solid Si5H8Cl4 (SMILES Cl[SiH2][Si]([SiH2]Cl)([SiH2]Cl)[SiH2]Cl), crystalline molecular solid, I-4 symmetry, primitive-cell Z = 1
functional: rev-vdW-DF2
remark: this method missed its lab check on differences between like compounds
Δ_subE_ZPE: -6.7 kJ/mol

reaction W((CH3)3CN)2* → W(CH3C(CH2)(CH3)N)((CH3)3CN)* + H* on W(110)
functional: optB88-vdW//rev-vdW-DF2
remark: the same calculation in rev-vdW-DF2 missed its lab check
reaction barrier measured from the adsorbed reactant: 0.98 eV

β-silicon nitride in P6₃/m, zinc-on-silicon substitution, charge 0, spin 1, about Cs symmetry, nucleus: N with 2 Si at 1.66 to 1.67 Å and 1 Zn at 1.89 Å, 3.17 Å from the atom with the most spin, mean of 2 alike
functional: HSE06
net p-electron spin within the atom's projector augmented-wave sphere: 0.033 electrons

pristine (100) surface of TiN, inhibitor layer of dichlorodimethylsilane (bound by SiMe2Cl2 → SiC2H6Cl* + Cl*), 1.78 nm² supercell, coverage of 0.6 molecules/nm²
functional: r2SCAN+rVV10
remark: its electronic state is in doubt
average Si-N bond length to the surface: 1.72 angstrom
average Cl-Ti bond length to the surface: 2.69 angstrom
mean Q_Bader of a molecule's largest adsorbed fragment: 0.73 e
Δμz of the cell relative to the uninhibited surface, with z along the outward normal and positive meaning positive end outward: -0.46 e Å

cyclo[CH₂CH₂CH₂CH₂CH₂]* → cyclo[CH₂CH₂CH₂CH₂CH]* + H* on Mo(111)
functional: RPBE//rev-vdW-DF2
remark: the reactant is unbound in this method, so this means little
reaction barrier measured from the adsorbed reactant: 0.63 eV

(10-12)-oriented niobium disilicide surface in P6₄22, outer planes as cut: NbSi/Nb/NbSi/Si at depths of 0.0/0.5/0.9/1.3 Å
functional: optB88-vdW//rev-vdW-DF2
remark: not checked against measurements
specific surface energy (at mid-range chemical potentials): 2.7 J m-2

underdense amorphous InGaZnO₄ of density 5.53 g/cm³, O atom (neighbours Zn at 2.09 Å (which has 4 O), In at 2.28 Å (6 O), In at 2.30 Å (6 O), In at 2.40 Å (5 O), In at 2.46 Å (5 O); H at 2.10 Å; 2.1 Å from the defect) with the most spin in its sphere at interstitial H (charge 0; as H on metal; nearest metals Zn at 1.8 Å, In at 2.2 Å, In at 3.0 Å, Zn at 3.1 Å and Zn at 3.3 Å)
functional: LAK on r2SCAN geometries
remark: a learned potential made the glass; the structure isn't a minimum in HSE06; this form is never the stable one in HSE06
contact hyperfine parameter for O-17: -87.0 MHz
principal ¹⁷O hyperfine coupling constant of smallest magnitude: -39.0 MHz
¹⁷O hyperfine tensor eigenvalue of second-largest magnitude: -40.0 MHz
¹⁷O hyperfine tensor eigenvalue of greatest magnitude: -181 MHz

amorphous Ga2O3, O atom (bonded to 3 Ga; 2.42 Å from the defect) at an O vacancy (charge 0; the missing O was bonded to 3 Ga; nearest metals Ga at 1.4 Å, Ga at 1.6 Å, Ga at 2.1 Å, Ga at 3.0 Å and Ga at 3.4 Å)
functional: r2SCAN
remark: not checked against measurements; a learned potential made the glass; with the core hole its sign may differ
O 1s binding energy shift in the initial-state approximation, relative to the O mean in the pristine film: 0.17 eV
ΔEB(O 1s, initial state) with respect to the same site in the defect-free cell: 0.35 eV

Al₂Ti in Cmmm, with lattice parameters ordered a < b
functional: r2SCAN
remark: not checked against measurements
electron-phonon coupling strength λ: 0.178
transport electron-phonon coupling constant λtr along a: 0.198
b-axis transport EPC constant: 0.193
c-axis transport electron–phonon coupling constant: 0.196
ωln (log-averaged phonon frequency): 28.2 meV

germanium-I, substitutional boron, defects of charge -1 at 1×10²⁰ cm⁻³, 300 K, single-mode relaxation time approximation, no scattering by free electrons or holes
functional: PBEsol (partly with r2SCAN force constants) + T-matrix and Boltzmann transport
remark: the same calculation in r2SCAN missed its lab check on dopants that give free carriers; from a small supercell, whose images affect the defect strongly; the host's gap nearly or wholly closes in this functional
phonon frequency f_50 at 50% of the accumulated κph: 1.1 THz
phonon MFP Λ at κ_cum/κL = 50%: 690 nm

orthorhombic Pca2₁ Hf₀.₅Zr₀.₅O₂, (101) film, -3% biaxial strain, Hf₁₆Zr₁₆O₆₄ SQS cell, single domain, axis 1 = long axis, axis 3 ∥ P (fluorite reference)
functional: LDA
remark: not checked against measurements
C44: 99 GPa
C55: 109 GPa
C66: 154 GPa

hydrogenated amorphous silicon carbonitride (SiCN:H) with 39% H (modelled as Si36N22C28H54), reaction Si-N + H2O → Si-OH + H-N of one molecule with one Si-N bond, at one 1.77 Å bond picked for a low transition state, with the attacked Si bonded to 2 N and 2 C, and the leaving N to 1 H and 2 Si at angles of 116° and 118° to the bond
functional: r2SCAN on r2SCAN+rVV10 geometries
remark: the same calculation in r2SCAN+rVV10 missed its lab check on reaction energies; the glass is a bond-switching model
ΔrE relative to the infinitely separated molecule and glass, negative if exoergic: -0.87 eV

SiClOCH(CH₂N(CH₃)₂)(CH₃) surface species on (100)-oriented, Ni-terminated delta-Ni₂Si (axes chosen so that b < a < c)
functional: optB88-vdW//rev-vdW-DF2
remark: the same calculation in rev-vdW-DF2 missed its lab check
formation energy (against CH4(g), NH3(g), H2O(g), SiH4(g), HCl(g) and H2(g)): 0.29 eV

reaction Al(EtCp)I2* → Al(EtCp)I* + I* on Al/Ir-terminated IrAl(110)
functional: RPBE//rev-vdW-DF2
remark: this method puts whole depositions too far uphill
reaction energy with each species adsorbed separately: -0.33 eV

O vacancy in monoclinic ZrO₂(010) stack with TiN(001) electrodes and 5.5 extra O per nm², interface 1, m-ZrO₂ side, 7.1 Å from the electrode's surface plane, site bonded to 4 Zr, 9.2×10¹³ /cm²
functional: HSE06
remark: one site in one model; includes a wider rearrangement of the stack; a lone defect's would differ; not checked against measurements
formation energy with EF at the electrode Fermi level, relative to O₂ molecules: 5.88 eV
ΔE for O scavenging from this site into an inner N site of the electrode, displaced N towards or into the interface (negative if favourable): 4.95 eV
O scavenging energy, site to pre-existing electrode N vacancy (negative if favorable): 1.42 eV
O transfer energy from this site to the nearer interface (negative = favourable): 3.94 eV

the aqueous cleavage of the Si-N bond of Si(NH2)F2-NH2 (a cluster model of silicon nitride) by HF, 3 further explicit waters, etchant at 1 mol/L, associative path
functional: DLPNO-CCSD(T)/CBS//B3LYP-D4 plus ωB97M-V/SMD solvation
remark: this method missed its lab check
ΔG(INT3, adduct) vs. separated reactants at 25 °C: -50.1 kJ/mol
free energy ΔG at 25 °C of transition state 4 (formation of the Si-F bond) relative to the free reactants: -18.0 kJ/mol
free energy of the adduct INT4 relative to the isolated reactants at 25 °C: -109.8 kJ/mol
ΔG of TS5 (Si–N cleavage) vs. separated reactants at 25 °C: -57.2 kJ/mol
relative Gibbs energy of the post-reaction complex (25 °C, separated reactants as zero): -74.7 kJ/mol

amorphous indium-gallium oxide (2:1 In:Ga), In atom (bonded to 6 O; 3.34 Å from the defect) at interstitial H (charge -1; as a hydroxyl; nearest metals Ga at 2.4 Å, In at 2.6 Å, In at 2.6 Å, Ga at 2.8 Å and In at 2.9 Å)
functional: HSE06 on r2SCAN geometries
remark: such values missed their lab check, which had only other elements; a learned potential made the glass; metals trap two of the electrons, and in HSE06 such forms are almost never as stable as charge +1
C_Q(¹¹⁵In): 195 MHz

a free-standing (-111) film of 5 cation layers cut from monoclinic (P21/c) Hf0.5Zr0.5O2, Hf and Zr in alternate planes, at +1.5% biaxial strain, bare
functional: r2SCAN+rVV10
remark: not checked against measurements; the k-mesh can miss a band edge
energy from the valence band maximum to the vacuum level (average of both surfaces): 6.77 eV
χ (mean of both faces): 2.76 eV
computed Eg (counting any surface states): 4.0 eV

all-amorphous Al₂O₃-on-SiO₂ stack, interstitial H (charge +1; 5.1 Å into the amorphous Al2O3 from the interface; nearest its centre are H at 0.0 Å, O at 1.0 Å and O at 1.5 Å) in a stack
functional: PBEsol on HSE06 geometries
remark: atoms' shifts narrowly missed their lab check; one small model of the interface; includes a wider rearrangement of the stack
defect-induced O 1s core-level binding energy shift (initial-state approximation, single atom at 3.1 Å from the defect centre, higher-valued of 2 groups there): 0.42 eV
defect-induced initial-state O 1s core-level shift for one atom 3.2 Å from the defect center: 0.28 eV
defect-induced initial-state Al 2p core-level shift for one atom 3.3 Å from the defect center: 0.38 eV
defect-induced initial-state O 1s core-level shift for one atom 3.3 Å from the defect center: 0.53 eV

gaseous AlMe2(OiPr), name: isopropoxodimethylaluminium (DMAI)
functional: ωB97M-V//ωB97X-D3(BJ)
remark: not checked against measurements; the ion is at best metastable
EA_adiab: -0.18 eV
vertical electron detachment energy of the anion: 0.61 eV

replacement of H₂O by F⁻ in aqueous [ScF₅(H₂O)]²⁻ to form [ScF₆]³⁻
functional: r2SCAN-D4/SMD//B3LYP-D4 with 12 explicit outer waters
remark: the same calculation in ωB97M-V/SMD missed its lab check; the method's mean absolute error on like measurements is 1.9 log units
log K for binding at 25 °C: -3.4

copper–ligand bond scission Cu(CH₃CH(CH₂)NC(CH₃)NCH(CH₃)CH₃)* → Cu* + CH₃CH(CH₂)NC(CH₃)NCH(CH₃)CH₃* on Al-terminated θ-CuAl₂(001)
functional: harmonic transition-state theory on rev-vdW-DF2
remark: this method missed its lab check on barriers; the saddle has no imaginary mode on a rigid slab; the surface itself rearranges
log10 of the forward rate coefficient in s⁻¹ at 200 °C: 5.8
log10 of the forward rate coefficient in s⁻¹ at 300 °C: 6.9
log10 of the forward rate coefficient in s⁻¹ at 400 °C: 7.7

hydroxylated monoclinic ZrO2(-111), with 4.5 bridging OH per nm², carrying the product of Mo(CO)6 → Mo(CO)5* + CO, reaction Mo(CO)5* + H2 → Mo(CO)4(H2)* + CO, 1.33 nm² cell
functional: optB88-vdW//r2SCAN+rVV10
remark: not checked against measurements; the ligand could probably leave far faster unaided
transition-state energy relative to the adsorbed state: 1.19 eV
energy of the transition state with respect to the separated reactants: 0.99 eV

hydroxylated (101) face of α-cristobalite SiO₂ with 4.9 OH nm⁻² present as single silanols, band of the antisymmetric N-C stretch of CH3 bonded to N (mixed with the rock of CH3 bonded to N; the higher in wavenumber of 2 such; one mode per cell) at the reacting site after the step O-H* + HfCp(NMe2)3 → O-Hf(C5H5)(NMe2)2* + HNMe2, supercell cross-section 1.6 nm²
functional: PBEsol
remark: the product may have lower forms
d_avg of the bonds involved in the stretching mode: 1.445 angstrom

baddeleyite-type hafnia, molybdenum-on-hafnium substitution, charge +1, spin 1/2, about C1 symmetry, nucleus: Hf with 7 O at 2.04 to 2.23 Å, 3.41 Å from the atom with the most spin
functional: r2SCAN on HSE06 geometries
remark: hardly checked against measurements for such a metal; the isotropic part lacks core polarization
isotropic hyperfine coupling constant of ¹⁷⁷Hf: 24.6 MHz
¹⁷⁷Hf dipolar HFC A_dip (A∥ = A_iso + 2A_dip): 1.08 MHz

bare, unpassivated (110) NiAl, surface Al atom (bonded to 6 Ni and 4 Al, and to Ga of the adsorbate; level with the adsorbate-free surface's top heavy atom) beside reacted GaEt3 (split into C4H10Ga (on Al and Ni) and C2H5 (on Al and Ni)), adsorbed at an areal density of 1.08/nm²
functional: RPBE ΔSCF on r2SCAN+rVV10 geometries
remark: its lab check passed, but had no case like this; its calibration, in a metal, may not carry over; other products may be lower
aluminum 2p3/2 electron binding energy below the Fermi level after calibration against a single experimental peak: 72.55 eV

gas-phase protolysis Hf(N(CH3)2)4 + HCl → Hf(N(CH3)2)3Cl + HN(CH3)2
functional: ωB97X-D3(BJ)
distance between the newly bonded Hf and Cl atoms in the first product: 2.41 angstrom
Mayer's bond order for the new hafnium-chlorine bond in the first-listed product: 1.01
Hf Hirshfeld charge (first product): 0.65 e
new H–N bond length in the second product: 1.01 angstrom
Mayer bond order of the second product's new hydrogen–nitrogen bond: 0.98

gas-phase dissociative electron attachment e⁻ + MoCp2(NH2) → MoCp2⁻ + NH2
functional: PBE0-D3(BJ)//ωB97X-D3(BJ)
remark: not checked against measurements
thermochemical threshold at 0 K: 1.76 eV

bare Cu(111), TaCl5 adsorbed on a full inhibitor layer of aniline (bound by aniline → C6H6N* + ½ H2; 5.4 per nm²), less one molecule per cell,, 1.48 nm² cell
functional: r2SCAN+rVV10
remark: not checked against measurements
E_ads of the molecule (negative = bound): -0.46 eV

N on O's site in amorphous In-Ga-Zn oxide (In:Ga:Zn = 2:1:3), at an O site originally bonded to Zn at 1.89 Å, In at 2.05 Å, In at 2.12 Å
functional: r2SCAN
remark: a learned potential made the glass; not checked against measurements, and a related check on crystals missed; the RPA puts such levels lower in energy; one site in one model
(1+/1-) CTL below the CBM: 0.06 eV

the aqueous cleavage of the Si-O bond of Si(OH)2F-OSiH3 (a cluster model of SiO2) by NH2OH (by its O), 3 further explicit waters, etchant at 1 mol/L, associative path
functional: ωB97M-V/SMD//B3LYP-D4
remark: this method missed its lab check; the change with temperature is unreliable
ΔG‡(80 °C, largest rise from reactants or any earlier minimum): 84.0 kJ/mol
log10(k_Eyring/s⁻¹) per bond at 80 °C with 1 mol/L etchant: 0.4

adsorbate-free Ru(0001), C atom (bonded to 3 H and C; one of 3 alike) of intact adsorbed (2,4-dimethylpentadienyl)(ethylcyclopentadienyl)ruthenium, adsorbed at an areal density of 0.99/nm²
functional: r2SCAN on r2SCAN+rVV10 geometries
remark: partly dissociated, with a bond stretched by over 18%
net Bader charge of the carbon atom in the ground state: 0.06 e
atoms-in-molecules (AIM) charge on C with the core vacancy present and its charge counted: -1.10 e
Bader electrons gained by the adsorbate upon core-hole creation (overestimates the charge transfer): 0.74
spread of initial-state C 1s binding-energy shifts over like sites (maximum minus minimum): 0.29 eV